Calculated properties

- wurtzite ZnS (P63mc), started as wurtzite: LDA (remark: doubtful: it includes the strain energy of another functional's geometry) energy relative to the Cm phase 1.93 meV/atom
- CrB-type ZrCu: MEAM (force field) (remark: doubtful: it relaxed to a cell whose proportions differ from the given one's by over 8%) energy relative to the Cm phase 16.74 meV/atom
- 6H-SiC, started as P63mc: r2SCAN energy relative to the Cm phase -713.3 meV/atom
- ordered Mg₀.₅Zn₀.₅O (P3m1, No. 156): PBE+D2 (remark: doubtful: it includes the strain energy of another functional's geometry) energy relative to the Cm phase 1.76 meV/atom
- ordered In₀.₅Ga₀.₅Se (P4/ncc, No. 130): PBEsol (remark: doubtful: it includes the strain energy of another functional's geometry) energy relative to the Cm phase 3.02 meV/atom
- ordered InP₀.₅As₀.₅ (R3m, No. 160): PBE energy relative to the Cm phase 2.24 meV/atom
- Bi₂SeTe₂ (R3m, No. 160): r2SCAN (remark: doubtful: it includes the strain energy of another functional's geometry) energy relative to the Cm phase -67.98 meV/atom
- wurtzite Si₀.₅Ge₀.₅ (P6₃mc, No. 186): PW91 energy relative to the Cm phase 5.44 meV/atom
- SnGe (F-43m): PBEsol (remark: doubtful: it includes the strain energy of another functional's geometry) energy relative to the Cm phase -53.97 meV/atom
- B-Ta₂O₅: LAK (remark: doubtful: it includes the strain energy of another functional's geometry) energy relative to the Cm phase -80.63 meV/atom
- zinc-blende Si₀.₅Sn₀.₅: PBE energy relative to the Cm phase 20.25 meV/atom
- ordered Ga₀.₅Al₀.₅N (P3m1, No. 156): LDA (remark: doubtful: it includes the strain energy of another functional's geometry) energy relative to the Cm phase 2.86 meV/atom